Formula  Functional  Remark  Result
glassy La–Hf–O (22.2 at.% La, 14.8 at.% Hf and 63 at.% O)  DFT (r2SCAN)  a learned potential made the glass  static dielectric constant 22.961
glassy B–Y–Mg–Ti–O (20.1 at.% B, 11.7 at.% Y, 4.8 at.% Mg, 3.6 at.% Ti and 59.8 at.% O)  DFT (r2SCAN)  a learned potential made the glass  static dielectric constant 10.565
glassy Si–Na–Li–O (25.5 at.% Si, 8.2 at.% Na, 7.4 at.% Li and 58.8 at.% O)  DFT (r2SCAN)  a learned potential made the glass  static dielectric constant 5.245
amorphous Si36Ge8Se56  DFT (r2SCAN)  a learned potential made the glass  static dielectric constant 7.675
glassy B–Al–O (24 at.% B, 16 at.% Al and 60 at.% O)  DFT (r2SCAN)  a learned potential made the glass  static dielectric constant 5.288
glassy Ga–In–Zn–Sn–O (17.4 at.% Ga, 10.5 at.% In, 7.3 at.% Zn, 5.3 at.% Sn and 59.6 at.% O)  DFT (r2SCAN)  a learned potential made the glass  static dielectric constant 14.252
amorphous Ge27As6Se40Te27  DFT (r2SCAN)  a learned potential made the glass  static dielectric constant 13.103
glassy Zn–Ga–Sn–O (24.7 at.% Zn, 10.8 at.% Ga, 7.8 at.% Sn and 56.6 at.% O)  DFT (r2SCAN)  a learned potential made the glass  static dielectric constant 13.040
glassy Zn–Ga–Zr–Al–O (21.5 at.% Zn, 9.9 at.% Ga, 6.9 at.% Zr, 4.7 at.% Al and 57.1 at.% O)  DFT (r2SCAN)  a learned potential made the glass  static dielectric constant 14.020
glassy InGeSe (atomic ratio In:Ge:Se = 18:10:72)  DFT (r2SCAN)  a learned potential made the glass  static dielectric constant 14.668
glassy Si–Al–Sr–O (24.3 at.% Si, 6.2 at.% Al, 5.8 at.% Sr and 63.7 at.% O)  DFT (r2SCAN)  a learned potential made the glass  static dielectric constant 6.155
glassy Sn–In–Si–Ga–O (20.3 at.% Sn, 6.7 at.% In, 4.6 at.% Si, 3.5 at.% Ga and 65 at.% O)  DFT (r2SCAN)  a learned potential made the glass  static dielectric constant 12.226
glassy Ti–Al–Hf–O (12.4 at.% Ti, 12 at.% Al, 11 at.% Hf and 64.7 at.% O)  DFT (r2SCAN)  a learned potential made the glass  static dielectric constant 17.886
amorphous Al42Mg24Hf22Y12 oxide  DFT (r2SCAN)  a learned potential made the glass  static dielectric constant 13.535
glassy Si–La–O–N (35.3 at.% Si, 6.7 at.% La, 12.2 at.% O and 45.8 at.% N)  DFT (r2SCAN)  a learned potential made the glass  static dielectric constant 12.285
glassy Al–La–Hf–O–N (14.8 at.% Al, 13.2 at.% La, 10.9 at.% Hf, 55.6 at.% O and 5.5 at.% N)  DFT (r2SCAN)  a learned potential made the glass  static dielectric constant 17.654
glassy La–Ti–Al–O (19.2 at.% La, 12 at.% Ti, 6.4 at.% Al and 62.4 at.% O)  DFT (r2SCAN)  a learned potential made the glass  static dielectric constant 22.197
amorphous Zn58In24Ge12Sn6 oxide  DFT (r2SCAN)  a learned potential made the glass  static dielectric constant 13.657
glassy GeTeSeS (atomic ratio Ge:Te:Se:S = 13:30:47:10)  DFT (r2SCAN)  a learned potential made the glass  static dielectric constant 15.614
amorphous Sn66Zn15Ga12Ge7 oxide  DFT (r2SCAN)  a learned potential made the glass  static dielectric constant 13.633
amorphous Si22Ge20Te58  DFT (r2SCAN)  a learned potential made the glass  static dielectric constant 16.075
glassy Si–Mg–O (22.8 at.% Si, 15.8 at.% Mg and 61.4 at.% O)  DFT (r2SCAN)  a learned potential made the glass  static dielectric constant 6.326
amorphous Al53B39Li8 oxide  DFT (r2SCAN)  a learned potential made the glass  static dielectric constant 6.673
glassy BN:H (67 at.% B, 9 at.% N and 24 at.% H, 1.426 g/cm3)  DFT (r2SCAN)  a learned potential made the glass  static dielectric constant 5.272
glassy GeSiTe (atomic ratio Ge:Si:Te = 28:36:36)  DFT (r2SCAN)  a learned potential made the glass  static dielectric constant 16.593
glassy Al–In–Sn–O (14 at.% Al, 13.3 at.% In, 10.6 at.% Sn and 62.1 at.% O)  DFT (r2SCAN)  a learned potential made the glass  static dielectric constant 13.188
glassy Hf–Si–O (25 at.% Hf, 8.3 at.% Si and 66.7 at.% O)  DFT (r2SCAN)  a learned potential made the glass  static dielectric constant 13.772
glassy Si–Li–Sr–O (21.1 at.% Si, 10.5 at.% Li, 10.5 at.% Sr and 57.9 at.% O)  DFT (r2SCAN)  a learned potential made the glass  static dielectric constant 7.974
glassy Ba–Si–Zr–La–O (11.5 at.% Ba, 11.5 at.% Si, 8.4 at.% Zr, 6.9 at.% La and 61.7 at.% O)  DFT (r2SCAN)  a learned potential made the glass  static dielectric constant 14.341
amorphous Ge36Se42S22  DFT (r2SCAN)  a learned potential made the glass  static dielectric constant 8.539
amorphous Zn77Al23 oxide  DFT (r2SCAN)  a learned potential made the glass  static dielectric constant 11.655
amorphous LaAlO3  DFT (r2SCAN)  a learned potential made the glass  static dielectric constant 16.10; electronic dielectric constant 3.51